AlTiLaGe$_2$ (I-4m2) was studied in PET-OMat-S (machine-learned potential), where its elastic stiffness c44 equals 45.29 GPa, its Poisson's ratio (Voigt–Reuss–Hill average) equals 0.278, its speed of sound (longitudinal, polycrystalline) equals 4.913 km s⁻¹, its transverse sound velocity v$_t$ of the polycrystalline aggregate equals 2.725 km s⁻¹ and its elastic Debye temperature θ$_D$ equals 330.6 K.
Within DFT (r2SCAN), Zr6Ge2Al (P-62m) is found to have a resistivity ρ at 300 K of 96.7 micro-ohm cm.
Pd$_2$W (Immm) was studied in DFT (PBEsol) (remark: without LO-TO splitting), where its highest phonon wavenumber at q = 0 (without LO–TO splitting) equals 228 cm⁻¹.
Nb$_2$CuSb$_3$ (P-4m2) was studied in hybrid DFT (HSE06), where its density of states within about 0.2 eV of the Fermi energy equals 0.438 states/eV per atom, its G$_H$ equals 85.34 GPa, its isotropic Young's modulus in the Voigt–Reuss–Hill (VRH) scheme equals 211.2 GPa, its elastic stiffness c11 equals 208.1 GPa, its elastic stiffness c12 equals 103.8 GPa and its elastic stiffness c13 equals 82.65 GPa.
Ga$_2$CuLiSe$_2$S$_2$ (C2) was studied in SevenNet-0 (machine-learned potential), where its transverse sound velocity v$_t$ of the polycrystalline aggregate equals 2.231 km s⁻¹ and its elastic Debye temperature θ$_D$ equals 268.0 K.
Within HISS, AcCsTeSe (R3m) (+1% uniaxial deformation along [11-20]) is found to have a calculated direct gap E$_g$,dir of 3.304 eV.
Al$_2$SSe$_2$ (I4$_1$md) was studied in rev-vdW-DF2, where its lowest optical-branch frequency at the BZ center (negative for an imaginary mode) equals 59.29 cm⁻¹, its isotropic average of the lattice thermal conductivity tensor at 300 K equals 2.994 W/m-K, its κ$_{ph}$(300 K) perpendicular to the c axis equals 3.134 W/m-K, its c-axis component of the lattice thermal conductivity tensor at 300 K equals 2.715 W/m-K and its average lattice thermal conductivity of the isotopically pure crystal at 300 K equals 3.028 W/m-K.
Zn$_2$Cd$_2$Se$_3$Te (Pm) (+2.25% [001]/[010] shear strain) was studied in M08-HX, where its calculated direct gap E$_g$,dir equals 4.152 eV.
Within DFT (r2SCAN), Cd$_2$BaO$_3$ (P-3m1) is found to have a mean NN distance of 2.454 Å, a unit-cell edge length a of 3.552 Å, a c-axis length of 8.449 Å and a mean distance between the barium site and the 6 closest atoms of 2.643 Å.
Within DFT (PBEsol), GaIn$_4$As$_5$ (Imm2) is found to have an atomic volume of 27.0 Å^3/atom.
Within DFT (r2SCAN), Ga$_2$InPAs$_2$ (I-4m2) is found to have an electron band mass of 0.06 mₑ.
MgPd2Zn (Cmmm) was studied in DFT (r2SCAN), where its atomic volume equals 14.7 Å^3/atom.